First-principles data

[r2SCAN+rVV10] fluorinated α-Al2O3(0001), with 15.3 bridging F per nm², after replacing 2.9 O per nm² by 2 F each, 1.37 nm² cell (remark: a rebuilt layer, which a real surface needn't reach): vacuum level shift relative to the unmodified surface, referenced to the electrostatic potential deep in the slab = 1.02 eV
[r2SCAN+rVV10//rev-vdW-DF2] elementary step SiN(CH₃)₂* + H* → HN(CH₃)₂* + Si* on CoSi₂(111) with Si termination (remark: the same calculation in rev-vdW-DF2 missed its lab check): E_TS − E_IS, with the reactants adsorbed separately as the initial state = 1.35 eV
[LDA on r2SCAN geometries] silicon (space group Fd3̄m, #227), slip by 1/2[11̄0] on the (111) plane, shuffle-type slip, 2×10²⁰ e⁻/cm³ of free carriers (remark: not checked against measurements): γ_us (normal relaxation only) = 1468 mJ/m²
[CCSD(T)//ωB97X-D3(BJ)] the gas-phase dissociative ionization e⁻ + TaF2(NH2) → TaF(NH2) + F⁺ + 2 e⁻ (remark: not checked against measurements; a ground state's spin is unsure): 0 K thermochemical limit for the reaction = 23.88 eV
[rev-vdW-DF2//r2SCAN+rVV10] amorphous SiO2 with 4.1 OH per nm², reaction O-H* + Ru(EtCp)2 → O-Ru(EtCp)* + EtCpH (Ru(EtCp)2 = bis(ethylcyclopentadienyl)ruthenium) at a full inhibitor layer of CF3COOH (bound by CF3COOH + OH* → C2O2F3* + H2O; 3.4 per nm²), 1.45 nm² cell (remark: not checked against measurements; a higher saddle may lie on the way; crowded by its periodic images; from a constrained structure, not a true saddle; one patch of a glass that a learned potential made; the slab has a lower form): activation barrier relative to the adsorbed state = 3.55 eV
[ωB97X-D3(BJ)] gaseous AlCl(AsH3)⁻, doublet, anion of: (arsine)chloroaluminium: Al partial atomic charge (Hirshfeld) = -0.42 e, Cl partial atomic charge (Hirshfeld) = -0.44 e, Hirshfeld charge on the arsine ligand = -0.15 e, Hirshfeld spin on Al = 0.63, Hirshfeld spin on Cl = 0.05, Hirshfeld spin population on the arsine ligand = 0.32
[GGA-PBEsol] polar orthorhombic (Pca21) HfO₂ with Te on 12.5% of the cation sites, stress-free, one SQS (Hf₂₈Te₄O₆₄), homogeneous switching, polar layers become spacers and spacers become polar (remark: not checked against measurements): polarisation switching barrier = 89.7 meV per formula unit, energy of the switched state relative to the initial state, with the dopant sites unchanged = 5.7 meV per formula unit, spontaneous polarisation along c, taken as half the switched charge = 45.0 μC cm⁻²
[ωB97M-V//ωB97X-D3(BJ)] gas-phase dissociation BH(OtBu)⁻ → B(OtBu) + H⁻ (remark: not checked against measurements): ΔE_diss(0 K) = 1.50 eV
[r²SCAN] a-In-Zn-O (cation ratio In:Zn = 5:1), O atom (neighbours In at 2.08 Å (which has 5 O), In at 2.12 Å (5 O), In at 2.24 Å (6 O), In at 2.27 Å (6 O); 3.43 Å from the defect) at an O vacancy (charge +2; the missing O was bonded to 4 In; nearest metals In at 2.3 Å, In at 2.5 Å, In at 2.6 Å, In at 2.7 Å and Zn at 3.2 Å) (remark: not checked against measurements; a learned potential made the glass; without the cell's charged background, about 0.2 eV higher per unit of positive charge; with the core hole its sign may differ): initial-state O 1s core-level shift (CLS) from the mean O binding energy in the defect-free film = 0.18 eV, O 1s binding energy shift without final-state effects, relative to the same atom in the absence of the defect = -0.35 eV
[LDA on r2SCAN+rVV10 geometries] a free-standing (-101) film of 8 cation layers cut from monoclinic (P21/c) ZrO2, with 3 NH3 taken up on each face per 35 Å² cell (remark: not checked against measurements; some molecules are loosely bound and turn easily; sensitive to the arrangement of H): absolute electrostatic potential energy difference between the vacuum regions on either side of the slab = 0.40 eV
[r2SCAN+rVV10] atomic O adsorbed on Ge(111), with one Cl on each top Ge atom, coverage 0.80 per nm² (remark: a bond of the surface opens): Bader charge on the adsorbate (net, positive for electron loss) = -1.25 e, shift in the local vacuum level above the surface upon adsorption = 0.06 eV, unsigned net spin moment of the adsorbate by Hirshfeld population analysis = 0.00 Bohr magnetons
[LAK on r2SCAN geometries] amorphous InGaZnO₄ generated with a cooling rate of 270 K/ps, Zn atom (with a share of the trapped electrons; neighbours O at 1.89, 1.94 and 2.07 Å; nearest metal In at 2.50 Å; 3.5 Å from the defect) at interstitial H (charge -1; as a hydroxyl; nearest metals Ga at 2.5 Å, Zn at 2.6 Å, Ga at 2.6 Å, In at 2.8 Å and Ga at 3.0 Å) (remark: such values missed their lab check; a learned potential made the glass; metals trap two of the electrons, and in HSE06 such forms are almost never as stable as charge +1; includes a lasting rearrangement of the glass): ⁶⁷Zn quadrupole coupling C_Q (eQV_zz/h) = 22.7 MHz, quadrupolar asymmetry parameter η_Q = 0.17